First-principles data

* corundum-type In2O3 (space group R-3c), (0001) slab, thickness t = 14.5 Å: SevenNet-0+D3(BJ) (machine-learned potential) surface energy γ 1.28 J/m²
* Ta (space group Im-3m), (110) surface, 13.9 Å film: MS2 (remark: doubtful: it includes the strain energy of another functional's geometry) surface energy γ 2.67 J/m² [measured: Ta (Im-3m): mean surface energy = 2.5 J/m² (at the melting point)]
* ordered SnS0.5Se0.5 (space group R-3m), (11-20) slab, thickness t = 4.1 Å: r2SCAN (remark: doubtful: it includes the strain energy of another functional's geometry) surface energy γ 0.09 J/m²
* α-cristobalite SiO2 (space group P41212), (001) slab, thickness t = 7.1 Å: LDA (remark: doubtful: it includes the strain energy of another functional's geometry) surface energy γ 2.18 J/m² [measured: SiO2 (amorphous): mean surface energy = 0.27 J/m² (surface enthalpy)]
* PtPdZn2 (space group Cmcm), (010) slab, thickness t = 8.1 Å: PBEsol surface energy γ 1.71 J/m²
* beta-Si3N4, (0001) slab, thickness t = 4.4 Å: PET-OMAD-S (machine-learned potential) surface energy γ 2.96 J/m² [measured: Si3N4 (phase not stated): mean surface energy = 1.8 J/m² (powder, clean, not oxidised)]
* C14 ZrAl2 (space group P63/mmc), (10-10) slab, thickness t = 4.6 Å: EAM (force field) surface energy γ 1.18 J/m²
* mitrofanovite Pt3Te4, (10-11) slab, thickness t = 3.5 Å: PBE surface energy γ 0.41 J/m²
* RuCuAl4 (space group I422), (100) slab, thickness t = 5.9 Å: MACE-MPA-0 (machine-learned potential) surface energy γ 1.56 J/m²
* NiSi (space group Pmmn), (010) surface, 4.9 Å film: PBE surface energy γ 1.64 J/m²
* Ca2SbCl (space group P3m1), (11-20) slab, thickness t = 9.2 Å: LDA (remark: doubtful: it includes the strain energy of another functional's geometry) surface energy γ 0.58 J/m²
* MoSi2C3 (space group Imm2), (010) slab, thickness t = 9.6 Å: PBEsol surface energy γ 1.73 J/m²
* MoGeSi (space group I4mm), (110) surface, 4.6 Å film: PBE+D2 (remark: doubtful: it includes the strain energy of another functional's geometry) surface energy γ 2.41 J/m²
* RhCu2 (space group I4/mmm), (001) surface, 5.5 Å film: PBE surface energy γ 1.52 J/m²
* Bi-I, (11-20) slab, thickness t = 6.8 Å: PBE+D3(BJ) (remark: doubtful: it includes the strain energy of another functional's geometry) surface energy γ 0.65 J/m² [measured: Bi (phase not stated): mean surface energy = 0.5 J/m² (513 K)]
* YPt2Si2 (space group P4/nmm), (100) slab, thickness t = 6.3 Å: PBEsol (remark: doubtful: it includes the strain energy of another functional's geometry) surface energy γ 1.62 J/m²